Calculated properties

| Formula | Symmetry | Case | Method | Remark | Result |
|---|---|---|---|---|---|
| interstitial C at the Σ7 (321)[-111] symmetric tilt grain boundary in bcc W | - | one C atom per 0.38 nm² of boundary, pulled along its normal at 0 K with the lateral lattice held, 60-site bicrystal 5.5 Å across at its narrowest with boundaries 13 Å apart, strain counted from the clean bicrystal's length, tension positive | PBEsol | - | normal stress (at 13.5% strain) 28.9 GPa; normal stress (at 15% strain) 30.1 GPa |
| tungsten monocarbide | No. 187 | bound N–vacancy pair, with the vacancy on the C site,, N coordinated by 6 W and 2 C, vacancy formation energy included, N referenced to N2 gas and removed C to elemental C | PBEsol on rescaled r2SCAN geometries | not checked against measurements | solution energy (without zero-point energy) -1.26 eV; solution energy (with zero-point energy from r2SCAN) -1.23 eV |
| aqueous scission of the Si-Si bond in SiH(OH)-Si by water, assisted by H3PO4, on the edge of a 10-atom silicon cage terminated with H, a cluster model of Si (100) | - | with 3 extra explicit water molecules and 1 M etchant, via an associative route | r2SCAN-D4/SMD//B3LYP-D4 | this method missed its lab check; the change with temperature is unreliable | log10 of the Eyring rate per bond in s⁻¹ (80 °C, 1 mol/L of etchant) -2.7; log10 of the Eyring rate per bond in s⁻¹ (160 °C, 1 mol/L of etchant) -1.9 |
| SiH3SiHSiH3 adsorbed on Si-terminated tetragonal MoSi2(112) precovered with 8.1 Cl per nm² | - | 1.24 nm² cell | rev-vdW-DF2 | this method missed its lab check on clean surfaces; the surface itself rearranges; the layer rearranges into a higher form than its reference, and a lower one may exist; the layer has a lower arrangement that the search missed; may include a further rebuilding of the surface | formation energy (against SiH4(g) and H2(g)) -0.32 eV; change in adsorption energy from the clean surface (positive if weaker) 0.76 eV |
| Nb | Im-3m | Ir migration by the interstitial mechanism | RPBE on r2SCAN geometries | the same calculation in r2SCAN missed its lab check | energy of the highest saddle above the substitutional guest 3.70 eV |
| amorphous gallium-zinc oxide (1:1 Ga:Zn) | - | Ga atom (with a share of the trapped electrons; neighbours O at 1.90, 1.90 and 1.92 Å; nearest metal Zn at 2.34 Å; 1.37 Å from the defect) at an O vacancy (charge 0; the missing O was bonded to 2 Ga and 1 Zn; nearest metals Ga at 1.4 Å, Zn at 1.9 Å, Ga at 2.0 Å, Ga at 3.3 Å and Ga at 3.4 Å) | LAK ΔSCF on r2SCAN geometries | not checked against measurements; a learned potential made the glass | core-level Ga 2p binding-energy shift (relative to its element's mean in the defect-free film) -1.00 eV |
| MoCl3F + HF → MoCl2F2 + HCl (gas-phase protonolysis) | - | - | transition-state theory with Eckart tunneling on ωB97M-V//ωB97X-D3(BJ) | this method missed its lab check on rates | log10 of the reaction probability per collision (100 °C, high-pressure limit) -9.3; log10 of the reaction probability per collision (200 °C, high-pressure limit) -8.2; log10 of the reaction probability per collision (300 °C, high-pressure limit) -7.4; log10 of the reaction probability per collision (400 °C, high-pressure limit) -6.8 |
| ordered Hf0.5Zr0.5O2 | No. 2 | Pd incorporated on the Zr sublattice, ordered alloy, chemical potentials referenced to the elemental phases | HSE06 | a hybrid suits this metal reservoir poorly; not checked against measurements | formation energy with Fermi level in mid gap 10.40 eV; most stable charge with Fermi level in mid gap -2 e; formation energy with Fermi level at valence band top (charge 0) 11.13 eV; formation energy with Fermi level at valence band top (charge -1) 13.43 eV; formation energy with Fermi level at valence band top (charge -2) 15.85 eV; formation energy with Fermi level at valence band top (charge -3) 20.18 eV |
| ordered Mg0.25Zn0.75Se | No. 215 | P at an interstitial site, ordered alloy | r2SCAN with HSE06 band edges | a lower state may be missing; the guest may have taken a host atom's site; a charge may not be stable; a further charge may be stable | highest stable charge 3 e |
| amorphous InGaZnO4 of low density (5.53 g/cm³) | - | O atom (of those within 4 Å) whose 1s level changes most at an O vacancy (charge +2) | r2SCAN with half a core hole | such values missed their lab check; a learned potential made the glass; some sites include a lasting rearrangement of the glass | shift of the onset of the O K-edge absorption (relative to the same atom without the defect, mean over 33 sites) -0.23 eV; shift of the onset of the O K-edge absorption (relative to the same atom without the defect, lowest of 33 sites) -1.17 eV; shift of the onset of the O K-edge absorption (relative to the same atom without the defect, highest of 33 sites) 0.80 eV; scatter (1σ) of the shift of the onset of the O K-edge absorption (over 33 sites) 0.50 eV; shift of the onset of the O K-edge absorption (relative to the same atom without the defect, mean over the 3 sites where it's bonded to 1 Ga and 3 Zn) -0.02 eV; shift of the onset of the O K-edge absorption (relative to the same atom without the defect, mean over the 5 sites where it's bonded to 2 In and 1 Ga) -0.36 eV |
| rutile SnO2 | P42/mnm | Cd on Sn's site, charge -1, spin 1/2, about C2h symmetry, nucleus: Sn with 6 O at 2.06 to 2.07 Å, 4.21 Å from the atom with the most spin, mean of 4 alike | r2SCAN on HSE06 geometries | - | net spin on the atom (in its Voronoi cell) 0.000 electrons |
| interstitial H near SiO2 on Si-strained Si0.5Ge0.5(001) | - | depth 4.0 Å in Si0.5Ge0.5 (interface 2), 2-fold Si coordination for q = +1, 1-fold for q = -1 | HSE06 | one site in one model; a metastable level; this method missed its lab check; includes rebonding | mass-weighted displacement ΔQ between the charge states (0/-1) 7.7 amu^½ Å |
| gas-phase formation of In(CH3)F2 and In(CH3)2F from InF3 and In(CH3)3 via ligand exchange | - | - | PBE0-D3(BJ)//ωB97X-D3(BJ) | not checked against measurements | reaction enthalpy at 298 K -88.4 kJ/mol |
| V_In near the HfO2/In-terminated InAs(001) interface | - | InAs side of interface 2 between the lower cation-terminated InAs(001) surface and HfO2, depth 1.0 Å, site bonded to 2 As and 2 O | HISS | one site in one model; the defect moves or rebonds away from this site; the same calculation in HSE06 missed its lab check | effective correlation energy U (charge +2) -0.45 eV; effective correlation energy U (charge +1) 0.89 eV; effective correlation energy U (charge 0) -0.26 eV |
| initially clean asymmetric-dimer Ge(100)-p(2×2) with HCl added to a coverage of 4.7 × 10¹⁴ cm⁻² | - | recoil ejection of H from the surface, outward normal impulse on the hydrogen atom, bound to 1 surface germanium atom and recessed 0.50 Å from the highest atom, 1.28 nm² simulation cell at 0 K | r2SCAN | Bader's method divides the host's own bonds unreliably | mean Bader charge of the Ge bonded to it (before the kick) 0.63 e |
| 4H-carborundum | - | N–Ti defect pair (N_C–Ti_Si), 4H polytype, charge 0, spin 1/2, on the hexagonal site of C and the quasi-cubic site of Si, about Cs symmetry, nucleus: N with 3 Si at 1.83 Å and 1 Ti at 2.11 Å, part of the defect, 2.11 Å from the atom with the most spin | DD-PBE0 on HSE06 geometries | - | isotropic ¹⁴N hyperfine coupling a -1.61 MHz; axial ¹⁴N hyperfine coupling b (A∥ = a + 2b) 0.82 MHz; quadrupole coupling eQVzz/h of ¹⁴N -1.88 MHz; net spin on the atom (in its Voronoi cell) 0.030 electrons |
| non-polar orthorhombic Hf0.75Zr0.25O2 (space group Pbcn) doped with 3.12 cat.% Si | - | unstressed, disorder represented by a single Hf23Zr8SiO64 quasirandom cell | r2SCAN+rVV10 | not checked against measurements | energy relative to the polar Pca21 phase 54.4 meV per formula unit |
| V_As near the Al2O3/As-terminated GaAs(001) interface | - | 3.6 Å into the GaAs from interface 1, the upper As-terminated (001) face of GaAs against Al2O3, at a site bonded to 4 Ga | HISS | one site in one model; one charge is only metastable; includes a wider rearrangement of the stack; the defect moves or rebonds away from this site; the same calculation in HSE06 missed its lab check | transition level above valence band of GaAs (+2/+1) -0.25 eV |
| bare α-quartz SiO2(0001), closed by siloxane bridges | - | etch step (*O)2SiF2 + HF(g) + HF(g) → (*O)SiF3 + *OH + HF(g) (HF breaking the Si-O back bond, with a second HF as the proton's relay; once the site has reacted with 2 HF), 1.44 nm² cell | HSE06-D3(BJ)//r2SCAN+rVV10 | not checked against measurements; a better way to the gas may need less | desorption energy of the gaseous product 0.33 eV |
| AlH2F–H bond-breaking step AlH3F* → AlH2F* + H* on Al-terminated D023-ZrAl3(110) | - | - | r2SCAN+rVV10//rev-vdW-DF2 | the same calculation in rev-vdW-DF2 missed its lab check; the saddle is mainly another motion than the bond's breaking | activation barrier from the adsorbed reactant 0.07 eV |
| hafnium orthosilicate | No. 141 | Al–Ti defect pair (Al_Si–Ti_Hf), charge +1, spin 1, about C1 symmetry, nucleus: Ti with 8 O at 1.94 to 2.35 Å, part of the defect, 4.49 Å from the atom with the most spin | r2SCAN on HSE06 geometries | - | net spin on the atom (in its Voronoi cell) -0.034 electrons |
| HfHF on the mixed hafnium/nitrogen-terminated HfN (100) surface | - | - | rev-vdW-DF2 | this method missed its lab check | formation energy (against Hf(s) and HF(g)) -2.07 eV |
| thermal ALD of HfSi on Si-terminated HfSi(210) (axes b < c < a) from HfCpCl3, then SiH3Cl | - | doses: 10 Pa for 2 s then 100 Pa for 10 s, with 5 s purges | a mean-field microkinetic model on optB88-vdW//rev-vdW-DF2 (worse than guessing on published processes) | this model missed its lab check; the model has no sink for the precursor's carbon, so any that stays limits growth; no growth of HfSi, with solid SiC favoured; that may be false, as this functional puts deposition too far uphill | net Hf growth per cycle (100 °C) 0.00 atoms/nm²; net Si growth per cycle (100 °C) 0.00 atoms/nm²; net Hf growth per cycle (200 °C) 0.00 atoms/nm²; net Si growth per cycle (200 °C) 0.00 atoms/nm²; net Hf growth per cycle (300 °C) 0.00 atoms/nm²; net Si growth per cycle (300 °C) 0.00 atoms/nm² |
| aqueous [Ru(C3H4N2)2(OH)(H2O)3]²⁺ ion | - | octahedral, doublet, ligand bound by 2 ring N, protonated at ring N ×2; ligand, in any protonation state: pyrazole | B3LYP-D4/C-PCM with no outer waters | - | shortest bond length from Ru to the ligand's ring N 2.010 Å; longest bond length from Ru to the ligand's ring N 2.036 Å; bond length from Ru to hydroxide 1.928 Å; shortest bond length from Ru to water 2.117 Å; longest bond length from Ru to water 2.150 Å |